Crystal & Space group & Method & Bulk elastic modulus [GPa] & observed \\
\hline
Bi₂InTl & Pmma & PBEsol & 46 & - \\
Sc5AlN6 & C2/m & PBE & 203 & - \\
ordered Ta₀.₅Nb₀.₅As₀.₅P₀.₅ & Cm & PET-OMat-S (machine-learned potential) & 181 & - \\
AlInCdO₄ & R3m & SevenNet-l3i5 (machine-learned potential) & 151 & - \\
In₃ScO₆ & R3 & MACE-MPA-0 (machine-learned potential) & 156 & - \\
Hf₃S₄Se₂ & C2/m & PET-OMAD-S+D3(BJ) (machine-learned potential) & 45 & - \\
ferroelectric LiNbO3 & R3c & PBEsol & 114 & bulk modulus = 112 GPa \\
AlInO₃ & R3m & MACE-MPA-0 (machine-learned potential) & 178 & - \\
InSr₃ & Fm-3m & PBE & 17 & - \\
CdLaCsN₂ & Cmc2₁ & PBEsol & 56 & - \\
ordered Ba₀.₅Sr₀.₅HfO₃ & Fm-3m & MACE-MPA-0 (machine-learned potential) & 162 & - \\
Sr2Pb2Bi3Cl3 & Cm & PET-MAD-S 1.6 (machine-learned potential) & 27 & - \\